First-principles data

According to r2SCAN, IrTiO₄ (Cmmm, no. 65) has a formation energy from the elements of -2.12 eV per atom.